DFT results

intermetallic Pt2Fe5Pd3 (P2/m, no. 10); GGA-PBEsol; density of states N(E) averaged over approximately EF ± 0.2 eV: 0.642 states/eV per atom; spin polarization near the Fermi level: -43.46 %; highest spin moment of any atom: 2.941 μ_B
intermetallic Pt4NiHg (P4/mmm, no. 123), on the lattice of Pt4NiZn; HSEsol; density of states N(E) averaged over approximately EF ± 0.2 eV: 0.353 states/eV per atom; spin polarization near the Fermi level: -18.05 %; highest spin moment of any atom: 1.188 μ_B
intermetallic Ta7Mo (P4/mmm, no. 123); optPBE-vdW; density of states N(E) averaged over approximately EF ± 0.2 eV: 1.275 states/eV per atom
Y2Al3Si2 (C2/m); r²SCAN; density of states N(E) averaged over approximately EF ± 0.2 eV: 0.280 states/eV per atom
gamma-FeSi2, +0.5% biaxial strain in the (111) plane; GGA-PBEsol; density of states N(E) averaged over approximately EF ± 0.2 eV: 0.875 states/eV per atom; average vF: 4.051 10⁵ m/s; energy relative to the unstrained structure: 0.379 meV per atom; half-trace of the in-plane stress tensor (compression negative): 1.007 GPa
Ca2N2Br (C2/c), -1% biaxial strain in the (010) plane; DFT-LDA (remark: doubtful: the average over energy may be far from the value at the Fermi level itself, and can even change the other way); density of states N(E) averaged over approximately EF ± 0.2 eV: 0.411 states/eV per atom
intermetallic HfNi2Al5 (I4/mmm, no. 139); GGA-PBEsol; density of states N(E) averaged over approximately EF ± 0.2 eV: 0.301 states/eV per atom
intermetallic FePt2Pd (Pmmm, no. 47); WC; density of states N(E) averaged over approximately EF ± 0.2 eV: 0.983 states/eV per atom; average vF: 3.591 10⁵ m/s; spin polarization near the Fermi level: 1.85 %; highest spin moment of any atom: 3.059 μ_B
TaV7 (I4/mmm); GGA-PBEsol; density of states N(E) averaged over approximately EF ± 0.2 eV: 1.704 states/eV per atom
titanium platinum telluride TiPtTe4 (P2/m, no. 10); r²SCAN+D3(BJ); density of states N(E) averaged over approximately EF ± 0.2 eV: 0.511 states/eV per atom
bcc Ag, at 2.5 GPa; DFT-LDA; density of states N(E) averaged over approximately EF ± 0.2 eV: 0.266 states/eV per atom; average vF: 14.09 10⁵ m/s
intermetallic MnCu3Zn4 (P4/mmm, no. 123), +1.5% biaxial strain in the (100) plane; MS1; density of states N(E) averaged over approximately EF ± 0.2 eV: 0.328 states/eV per atom; spin polarization near the Fermi level: -21.00 %; highest spin moment of any atom: 3.003 μ_B
SnWSeS3, nanosheet, on the lattice of WReSeS3; r²SCAN; density of states N(E) averaged over approximately EF ± 0.2 eV: 0.448 states/eV per atom
A15 PtTi3, +2.25% shear strain between [110] and [001]; GGA-PBEsol; density of states N(E) averaged over approximately EF ± 0.2 eV: 1.221 states/eV per atom; energy relative to the unstrained structure: 1.498 meV per atom; shear stress: 1.341 GPa
yttrium cobalt carbide Y3CoC4 (C2/m, no. 12), on the lattice of Ca3CoC4; optB86b-vdW; density of states N(E) averaged over approximately EF ± 0.2 eV: 0.370 states/eV per atom
intermetallic Fe3Sn2 (R-3m, no. 166), +2% uniaxial strain along [0001]; r²SCAN; density of states N(E) averaged over approximately EF ± 0.2 eV: 0.523 states/eV per atom; spin polarization near the Fermi level: -22.15 %; highest spin moment of any atom: 2.496 μ_B; vs measured: unstrained Fe3Sn2 (rhombohedral, R-3m): ordered moment 2.02 μB (for Fe, 4.2 K)
calcium vanadium chromium boride CaVCrB6 (Imm2, no. 44), -1.6% biaxial strain in the (001) plane; HSE; density of states N(E) averaged over approximately EF ± 0.2 eV: 0.282 states/eV per atom; energy relative to the unstrained structure: 7.015 meV per atom; half-trace of the in-plane stress tensor (compression negative): -7.809 GPa
ordered HfIrCoIn0.5Ga0.5 (P-4m2, no. 115), -1% biaxial strain in the (001) plane; r²SCAN; density of states N(E) averaged over approximately EF ± 0.2 eV: 0.602 states/eV per atom; energy relative to the unstrained structure: 3.618 meV per atom; half-trace of the in-plane stress tensor (compression negative): -3.646 GPa
CuTa2Sb3 (P-4m2); SOGGA; density of states N(E) averaged over approximately EF ± 0.2 eV: 0.553 states/eV per atom; modulus of rigidity (Hill average): 85.53 GPa; Hill-averaged Young's modulus: 215.1 GPa; elastic stiffness coefficient c11: 213.5 GPa; elastic stiffness coefficient c12: 117.4 GPa; elastic stiffness coefficient c13: 98.66 GPa
intermetallic AgSn (P6_3/mmc, no. 194); revTPSS; density of states N(E) averaged over approximately EF ± 0.2 eV: 0.358 states/eV per atom; average vF: 11.63 10⁵ m/s; E − E(CsCl-type): -23.01 meV per atom
intermetallic MoMnFeZn (F-43m, no. 216); PBEsol+SOC; density of states N(E) averaged over approximately EF ± 0.2 eV: 0.944 states/eV per atom; highest spin moment of any atom: 0.728 μ_B; magnitude of the largest atomic orbital magnetic moment: 0.023 μ_B
intermetallic Co6Al (R-3, no. 148), at 1.5 GPa; r²SCAN; density of states N(E) averaged over approximately EF ± 0.2 eV: 0.969 states/eV per atom; spin polarization near the Fermi level: -69.80 %; highest spin moment of any atom: 1.894 μ_B
intermetallic Ti4Fe5Ga (P4/mmm, no. 123); MS1; density of states N(E) averaged over approximately EF ± 0.2 eV: 0.264 states/eV per atom
intermetallic Sc4AgNi2Cd (R-3m, no. 166), on the lattice of Sc4AgNi2Zn; GGA-PBEsol; density of states N(E) averaged over approximately EF ± 0.2 eV: 0.728 states/eV per atom; modulus of rigidity (Hill average): 34.15 GPa; Hill-averaged Young's modulus: 93.66 GPa; elastic stiffness coefficient c11: 170.5 GPa; elastic stiffness coefficient c12: 100.1 GPa; elastic stiffness coefficient c13: 94.24 GPa
intermetallic Ni3Cu2Ga (Cmmm, no. 65), +3% uniaxial strain along [001], other dimensions held; GGA-PBEsol; density of states N(E) averaged over approximately EF ± 0.2 eV: 0.605 states/eV per atom; energy relative to the unstrained structure: 6.537 meV per atom; σ (uniaxial, tension positive): 6.243 GPa
intermetallic Cu3Ag3In2 (R-3m, no. 166), -1.5% biaxial strain in the (10-10) plane; GGA-PBEsol (remark: doubtful: the k-mesh, or the interpolation on it, may be too coarse); density of states N(E) averaged over approximately EF ± 0.2 eV: 0.295 states/eV per atom
ScTi2As (Cmcm); WC; density of states N(E) averaged over approximately EF ± 0.2 eV: 1.158 states/eV per atom; spin polarization near the Fermi level: 3.77 %; highest spin moment of any atom: 0.305 μ_B
FeCo2Ru5 (Cmmm), on the lattice of FeCo2Ni5; HISS; density of states N(E) averaged over approximately EF ± 0.2 eV: 0.551 states/eV per atom
CoPtAg2Al4 (P4mm); GGA-PBEsol; density of states N(E) averaged over approximately EF ± 0.2 eV: 0.324 states/eV per atom; spin polarization near the Fermi level: -3.00 %; highest spin moment of any atom: 0.593 μ_B; MAE (positive for easy axis): 0.000 meV per atom; magneto-crystalline anisotropy energy (MAE) per volume (positive values favour an easy axis): -0.005 MJ/m³; atomic orbital magnetic moment (most magnetic element): 0.020 μ_B
titanium scandium nitride Ti2ScN (R3m, no. 160), on the lattice of Ti2InN; r²SCAN; density of states N(E) averaged over approximately EF ± 0.2 eV: 0.741 states/eV per atom; average vF: 2.270 10⁵ m/s
PtCo3Ni (R3m), -0.75% uniaxial strain along [010]; GGA-PBEsol; density of states N(E) averaged over approximately EF ± 0.2 eV: 1.126 states/eV per atom; spin polarization near the Fermi level: -71.48 %; highest spin moment of any atom: 1.799 μ_B; energy relative to the unstrained structure: 0.748 meV per atom; σ (uniaxial, tension positive): -2.668 GPa
CTe2 (P-3m1, no. 164); rVV10; density of states N(E) averaged over approximately EF ± 0.2 eV: 0.698 states/eV per atom; average vF: 6.140 10⁵ m/s; ΔE (vs. Pa-3 phase): 245.1 meV per atom